Computed values

Formula, Theory, Remark, High-pressure-limit log₁₀(reaction efficiency per collision) at 100 °C, High-pressure-limit log₁₀(reaction efficiency per collision) at 200 °C, High-pressure-limit log₁₀(reaction efficiency per collision) at 300 °C, High-pressure-limit log₁₀(reaction efficiency per collision) at 400 °C
reaction GeCl4(g) + SiH2Cl2(g) → GeCl3SiHCl2(g) + HCl(g), transition-state theory with Eckart tunneling on ωB97M-V//ωB97X-D3(BJ), not checked against measurements, -40.2, -32.8, -27.9, -24.4